compound, symmetry, case, method, result
tetragonal SiS2, I-42d, +2.25% shear strain between [110] and [001], optB86b-vdW, E_strain 1.342 meV atom⁻¹; shearing stress (τ) 0.883 GPa
hexagonal GaN, -, -2.4% [1-100] uniaxial strain, DFT-PBEsol, E_strain 6.008 meV atom⁻¹; uniaxial stress (tension positive) -6.918 GPa
Sr3Ga2SnSi, Imm2, +1.5% shear strain between [001] and [100], PET-OMAD-S (machine-learned potential), E_strain 0.521 meV atom⁻¹; shearing stress (τ) 0.394 GPa
CaGeO3 perovskite, Pnma, +0.5% uniaxial strain along [001], DFT-r2SCAN, E_strain 0.219 meV atom⁻¹; uniaxial stress (tension positive) 1.373 GPa
HfW2O8, "P-3m1, trigonal", "+1.6% biaxial strain parallel to (0001), zero out-of-plane strain", r2SCAN+D3(BJ), E_strain 4.882 meV atom⁻¹; average of the two in-plane principal stresses (tension taken as positive) 2.987 GPa
BiSbSeTe2, "P2/m, monoclinic", -1.5% [010] uniaxial strain, rVV10, E_strain 1.241 meV atom⁻¹; uniaxial stress (tension positive) -0.795 GPa
CaBi2SnO6, "R3, rhombohedral", "uniaxially strained by +1% along [11-20], zero transverse strain", DFT-r2SCAN, E_strain 0.677 meV atom⁻¹; uniaxial stress (tension positive) 1.456 GPa
Mg2Cd5STe6, "R3m, rhombohedral", (0001) plane strained biaxially by -1.2%, PET-MAD-S 1.6 (machine-learned potential), E_strain 1.956 meV atom⁻¹; average of the two in-plane principal stresses (tension taken as positive) -0.815 GPa
In2Al2NP3, Pmm2, +3% uniaxial strain along [010], r2SCAN+SOC, E_strain 7.269 meV atom⁻¹; uniaxial stress (tension positive) 3.825 GPa
Ga3AlP4, "P-4m2, tetragonal", (001) plane strained biaxially by +1.5%, DFT-r2SCAN, E_strain 4.040 meV atom⁻¹; average of the two in-plane principal stresses (tension taken as positive) 2.164 GPa
CdZnSe2, "P-4m2, tetragonal", (001) plane strained biaxially by -2%, Stillinger-Weber (force field), E_strain 6.655 meV atom⁻¹; average of the two in-plane principal stresses (tension taken as positive) -2.137 GPa
PdPtH6, "R-3, rhombohedral", (10-10) plane strained biaxially by +0.8%, SevenNet-l3i5 (machine-learned potential), E_strain 0.149 meV atom⁻¹; average of the two in-plane principal stresses (tension taken as positive) 0.387 GPa
SnZrCl6, R-3, +0.8% uniaxial strain along [0001], DFT (LDA), E_strain 0.144 meV atom⁻¹; uniaxial stress (tension positive) 0.231 GPa
ScInGa2N4, "P2/m, monoclinic", +1% [001] uniaxial strain, DFT-PBEsol, E_strain 0.846 meV atom⁻¹; uniaxial stress (tension positive) 2.813 GPa
Rb2TeO3, "P321, trigonal", (0001) plane strained biaxially by -1.5%, DFT-PBEsol, E_strain 1.849 meV atom⁻¹; average of the two in-plane principal stresses (tension taken as positive) -0.889 GPa
RbKZnSn, "P2_1/m, monoclinic", (001) plane strained biaxially by +2.4%, DFT-HSE06, E_strain 1.867 meV atom⁻¹; average of the two in-plane principal stresses (tension taken as positive) 0.324 GPa